Calculated properties

Task: estimate the r²SCAN result for MgPt2Al9 (space group I41/amd, tetragonal).
Answer: C11 156 GPa, C12 73.0 GPa, C13 86.5 GPa, C33 177 GPa, C44 44.3 GPa and C66 43.0 GPa

Task: estimate the r²SCAN result for VFe5Al4 (space group P4/mmm, tetragonal).
Answer: C11 321 GPa, C12 81.1 GPa, C13 108 GPa, C33 215 GPa, C44 119 GPa and C66 74.8 GPa

Task: estimate the r²SCAN result for Mg2InVO6 (space group R3, rhombohedral).
Answer: C11 277 GPa, C12 119 GPa, C13 85.1 GPa, C33 261 GPa, C44 58.2 GPa and C14 16.5 GPa

Q: What does r²SCAN give for ScNbB3 (space group Cmcm, orthorhombic)?
A: The C11 is 428 GPa, the C12 is 110 GPa, the C13 is 110 GPa, the C22 is 526 GPa, the C23 is 69.5 GPa and the C33 is 541 GPa.

Q: What does r²SCAN give for NbO2 (niobium(IV) oxide) (space group P21/c, monoclinic)?
A: The C44 is 105 GPa, the C55 is 93.0 GPa, the C66 is 88.3 GPa, the C15 is 30.8 GPa, the C25 is -5.7 GPa and the C35 is 23.2 GPa.

Task: estimate the r²SCAN result for Rb2Ti4O9 (space group C2/m).
Answer: C44 61.7 GPa, C55 42.6 GPa, C66 24.7 GPa, C15 6.8 GPa, C25 5.5 GPa and C35 -29.5 GPa

Q: What does r²SCAN+rVV10 give for Ba2Cu2Se2S (space group C2/m, monoclinic)?
A: The C44 is 32.8 GPa, the C55 is 28.0 GPa, the C66 is 19.1 GPa, the C15 is 5.8 GPa, the C25 is 3.2 GPa and the C35 is -6.5 GPa.

Q: What does r²SCAN+rVV10 give for La2YScSe6 (space group P21/c, monoclinic)?
A: The C11 is 80.8 GPa, the C12 is 52.2 GPa, the C13 is 39.6 GPa, the C22 is 133 GPa, the C23 is 47.3 GPa and the C33 is 99.5 GPa.

Q: What does r²SCAN+U give for CrVF5 (space group C2/c)?
A: The C11 is 226 GPa, the C12 is 12.5 GPa, the C13 is 61.6 GPa, the C22 is 162 GPa, the C23 is 57.6 GPa and the C33 is 118 GPa.

Q: What does r²SCAN give for Nb4W5Mo (space group P4/mmm)?
A: The C11 is 425 GPa, the C12 is 172 GPa, the C13 is 168 GPa, the C33 is 424 GPa, the C44 is 80.0 GPa and the C66 is 77.0 GPa.

Task: estimate the r²SCAN result for Sc3Ag2Ga4 (space group C2/m, monoclinic).
Answer: C11 159 GPa, C12 67.4 GPa, C13 49.4 GPa, C22 181 GPa, C23 55.9 GPa and C33 158 GPa

Q: What does r²SCAN give for Sc4PS3 (space group Pm-3m, cubic)?
A: The C11 is 252 GPa, the C12 is 33.9 GPa and the C44 is 48.0 GPa.

Task: estimate the r²SCAN result for Ta2NbIr (space group Fm-3m, cubic).
Answer: C11 452 GPa, C12 148 GPa and C44 95.4 GPa

Task: estimate the r²SCAN result for Sc4RhPt2Zn (space group R-3m, rhombohedral).
Answer: C11 203 GPa, C12 99.1 GPa, C13 93.0 GPa, C33 203 GPa, C44 51.0 GPa and C14 -4.6 GPa

Task: estimate the r²SCAN+U result for AgMnO2 (space group Cmcm).
Answer: C44 7.5 GPa, C55 14.9 GPa and C66 45.0 GPa

Task: estimate the r²SCAN result for LuNiSi2 (space group Cmcm, orthorhombic).
Answer: C11 199 GPa, C12 102 GPa, C13 75.8 GPa, C22 211 GPa, C23 126 GPa and C33 233 GPa